{"compound": "RhPb2", "space_group": "I4/mmm", "method": "PBE", "ΔEf [eV per atom]": 0.01}